DFT results

tetragonal Au2GaNi (I4/mmm) by HSE06 => computed energy band gap 0.00 eV